{"formula": "Ge1 Ni1 Pt1 Si1", "sg": "P21/m", "xc": "AM05", "electronic density of states near the Fermi level (within about 0.2 eV) [states/eV per atom]": 0.363}